Computed values

| Formula | Symmetry | Case | Theory | Result |
|---|---|---|---|---|
| GaCu$_2$Zr | Fm-3m | - | rev-vdW-DF2 | density of states within about 0.2 eV of the Fermi level 0.293 states/eV per atom; mean Fermi velocity 7.592 10⁵ m/s |
| AgPdCaSi$_2$ | I-4m2 | (100) slab, 4.2 Å thick film | PET-OMAD-S (machine-learned potential) | surface energy 1.12 J/m2 |